When the reaction AlH3(N(CH3)3)* → AlH3* + N(CH3)3* on Mo(110) precovered with 5.3 I per nm² (slab cell with a surface area of 1.12 nm²) is calculated with rev-vdW-DF2 (remark: this method missed its lab check on clean surfaces' barriers; the layer rearranges into a higher form than its reference, and a lower one may exist; no saddle, and the path may rise further), the top of the proposed energy profile, with the gas-phase reactant as the zero of energy is -0.86 eV.